DFT results

Compound  Space group  Case  Theory  Remark  Result
Ti₃Nb₅N₈  P2/m  -1% uniaxial strain along [010]  DFT-PBEsol  doubtful: the average over energy may be far from the value at the Fermi level itself, and can even change the other way  density of states N(E) averaged over approximately EF ± 0.4 eV 0.444 states/eV per atom
InGe₂TaTe₈  Cm  +1.5% uniaxial strain along [010], other dimensions held  PBE+D3(BJ)  -  density of states N(E) averaged over approximately EF ± 0.4 eV 0.321 states/eV per atom; strain energy Es 1.150 meV/atom; uniaxial stress (+ tensile, − compressive) 1.004 GPa